r2SCAN meta-GGA predicts that a Ti–vacancy defect pair (Ti_Si–V_Si) in 4H-silicon carbide (on the hexagonal site of Si and the quasi-cubic site of Si, net spin 2 μB at charge -2 and 1 μB at charge -3) (remark: this method missed its lab check) has a (2−/3−) thermodynamic transition level above the valence band edge of 2.25 eV and a (2−/3−) thermodynamic transition level below the conduction band edge of 0.35 eV. DD-RSH-CAM gives O-site C in ceria (CeO₂) [Fm3̄m] (remark: r2SCAN misplaces the host's 4f levels) a (+/2−) thermodynamic transition level above the valence band edge of 3.55 eV and a (+/2−) thermodynamic transition level below the conduction band edge of 1.58 eV. DD-RSH-CAM gives the Pt interstitial in InAl₃P₄ [P4̄3m] (an ordered alloy) (remark: a lower state may be missing; spin-orbit coupling matters here, and is left out; less sure for a partly filled d or f shell; this method missed its lab check) a (+/0) thermodynamic transition level above the valence band edge of 0.70 eV and a (+/0) thermodynamic transition level below the conduction band edge of 1.84 eV. r²SCAN+rVV10 with HSE06 band edges gives Ga-site Bi in GaAlSb₂ [P4̄m2] (an ordered alloy) (remark: spin-orbit coupling matters here, and is left out) a (+/0) thermodynamic transition level above the valence band edge of 0.51 eV and a (+/0) thermodynamic transition level below the conduction band edge of 0.58 eV. G₀W₀@r²SCAN + r²SCAN+rVV10 relaxation energies predicts that Te-site Si in Mg₃CdTe₄ [P4̄3m] (an ordered alloy) (remark: spin-orbit coupling matters here, and is left out; a charge may not be stable; an unsure finite-size correction; the host's gap may be too narrow; not converged with the cell's size; not checked against measurements) has a (4+/2+) thermodynamic transition level above the valence band edge of 0.40 eV. DD-PBE0 on r²SCAN geometries predicts that interstitially incorporated Zn in amorphous Y₂O₃ (mean over cells' lowest sites) (remark: not checked against measurements; a learned potential made the glass) has a (2+/0) thermodynamic transition level above the valence band edge of 4.09 eV. HSE06 hybrid DFT predicts that C-site vanadium in silicon carbodiimide nitride [Aea2] (remark: less sure for a partly filled d or f shell; the host's gap may be too narrow; this method missed its lab check) has a (+/0) thermodynamic transition level above the valence band edge of 2.21 eV and a (+/0) thermodynamic transition level below the conduction band edge of 3.58 eV. DD-PBE0 on r²SCAN geometries gives Au interstitial in hydrogenated amorphous silicon carbonitride (a-SiCN:H, 39 at.% H) (mean over cells' lowest sites) (remark: not checked against measurements; the glass is a bond-switching model) a (+/−) thermodynamic transition level above the valence band edge of 2.61 eV. HISS gives the W interstitial in sapphire (alumina) (net spin 1 μB at charge +3 and 2 μB at charge +2, in a metastable form at charge +3) (remark: one charge is never the lowest (negative U); the same atoms are lower as another defect; this method missed its lab check) a (3+/2+) thermodynamic transition level above the valence band edge of 3.80 eV and a (3+/2+) thermodynamic transition level below the conduction band edge of 5.65 eV. HISS predicts that N on O's site next to interstitial H in bixbyite In2O3 [Ia-3] (net spin 1 μB at charge +3 and 0 μB at charge +2, in a metastable form at charge +3) (remark: it has rearranged away from the named sites; one charge is never the lowest (negative U); the pair isn't bound at some charges; this method missed its lab check) has a (3+/2+) thermodynamic transition level above the valence band edge of 1.09 eV and a (3+/2+) thermodynamic transition level below the conduction band edge of 2.46 eV. HISS predicts that interstitial W in monoclinic HfO2 [P21/c] (net spin 0 μB at charge +6 and 1 μB at charge +5) (remark: an unsure charge correction; this method missed its lab check) has a (6+/5+) thermodynamic transition level above the valence band edge of 1.28 eV and a (6+/5+) thermodynamic transition level below the conduction band edge of 5.30 eV. dielectric-dependent range-separated hybrid r²SCAN gives one Cl adatom on the S-terminated face of free-standing Janus WSSe monolayer (2H phase) (remark: such values missed their lab check) a (+/0) thermodynamic transition level above the valence band edge of 0.61 eV, a (+/0) thermodynamic transition level below the conduction band edge of 2.16 eV, an ε(+1/0) vs. vacuum of -5.51 eV, a (0/−) thermodynamic transition level above the valence band edge of 1.64 eV, a (0/−) thermodynamic transition level below the conduction band edge of 1.12 eV and an ε(0/-1) vs. vacuum of -4.47 eV.